Simulation summary

When Au3 La2 Ni2 [C2/m] is calculated with TASK, the density of states N(E) averaged over approximately E_F ± 0.2 eV is 0.432 states/eV per atom.
We ran rev-vdW-DF2 on 1T-PtSe2 (shear strain of +1.12% between the [1-100] and [11-20] directions) and found that its density of states N(E) averaged over approximately E_F ± 0.2 eV is 0.283 states/eV per atom, its mean magnitude of the group velocity on the Fermi surface is 4.313 10⁵ m/s, its strain energy is 0.467 meV/atom and its shear stress τ is 0.658 GPa.
We ran GGA-PBEsol on Co4 In1 Pt1 [P-6m2] and found that its density of states N(E) averaged over approximately E_F ± 0.2 eV is 1.295 states/eV per atom, its electron spin polarization in an energy window around E_F is -64.71 % and its maximum local spin moment is 1.649 μB.
When Ge1 In1 Mg2 Sr1 [I4mm] (external pressure of 1.5 GPa) is calculated with GGA-PBEsol, the density of states N(E) averaged over approximately E_F ± 0.2 eV is 0.272 states/eV per atom.
When Au1 Zn5 [P4/mmm] is calculated with TPSS, the density of states N(E) averaged over approximately E_F ± 0.2 eV is 0.287 states/eV per atom.
When Cr1 N4 Nb1 V2 [Cmmm] is calculated with r²SCAN, the density of states N(E) averaged over approximately E_F ± 0.2 eV is 0.518 states/eV per atom, the electron spin polarization in an energy window around E_F is 33.85 % and the maximum local spin moment is 2.769 μB.
When Ge2 Mo1 Ti2 [P4/mbm] is calculated with HSEsol, the density of states N(E) averaged over approximately E_F ± 0.2 eV is 0.251 states/eV per atom, the single-crystal elastic constant C13 is 104.5 GPa, the single-crystal elastic constant C33 is 275.3 GPa and the single-crystal elastic constant C44 is 130.6 GPa.
When Au1 Cu1 Pt1 Sc1 [Pmmm] (+0.75% (001) biaxial strain) is calculated with MS1, the density of states N(E) averaged over approximately E_F ± 0.2 eV is 0.469 states/eV per atom, the mean magnitude of the group velocity on the Fermi surface is 5.145 10⁵ m/s, the strain energy is 0.629 meV/atom and the avg. in-plane stress (+ = tension) is 1.321 GPa.